Crystal  Space group  Case  Functional  Lowest ω_opt(Γ) (< 0 if imaginary) [1/cm]
hexagonal SrAu2  P6/mmm  -1% biaxial strain in the (0001) plane  PET-OMAD-S (machine-learned potential)  58.48
tetragonal RuAl2  I4/mmm  +1% biaxial strain in the (001) plane  optB88-vdW  226.9
Z phase (NbCrN)  -  -1% biaxial strain in the (001) plane  DFT (PBE)  137.7
hexagonal ZrB2  P6/mmm  on the lattice of AlB2  PET-OMat-S (machine-learned potential)  576.6
4H-Ge  P63/mmc  -2% biaxial strain in the (0001) plane  DFT (PBEsol)  46.58
PbSe  -  two-dimensional structure, +1% uniaxial strain in its plane, at right angles to a shortest lattice vector, other dimensions held  PET-OMat-S (machine-learned potential)  12.54
trigonal VNbN2  P-3m1  -  DFT-LDA  249.2
LiBiO3  R-3c  -  DFT (PBE)  -156.9
tetragonal ordered CdS0.5Te0.5  P-4m2  +1.5% biaxial strain in the (110) plane  Stillinger-Weber (force field)  100.1
tetragonal Sc2GaN3  I4/mmm  -3.6% uniaxial strain along [001]  PET-OMat-S (machine-learned potential)  -125.5
Sr2ScTaO6  C2/c  -  DFT (PBEsol)  -63.37
β-BaCu2S2  -  -2% uniaxial strain along [100]  DFT (PBEsol)  77.34